Y3Sc2In3N8 in C2/m, neutral V_{In} center (site 1 of 2), 32-atom cell, from the pure elements / vdW-DF-C09 (remark: doubtful: it includes the strain energy of another functional's geometry) / E_f: 5.27 eV
W4MoS6Te4 in Cm, atomically thin sheet, 2 layers / r²SCAN+D3(BJ) / hole effective mass m_h* harmonically averaged over directions: 2.134 mₑ